According to HSE06-D3(BJ)//r2SCAN+rVV10, the reaction F* + Hf(NMe2)4 → NMe2* + HfF(NMe2)3 (Hf(NMe2)4 = tetrakis(dimethylamido)hafnium) on amorphous HfO2 with 6.7 F per nm² (1.19 nm² cell) (remark: r2SCAN+rVV10 missed its lab check on barriers; crowded by its periodic images; one patch of a glass that a learned potential made; the slab has a lower form) has an activation barrier (from the adsorbed state) of 0.71 eV and a transition-state energy (relative to the separated reactants) of -2.22 eV.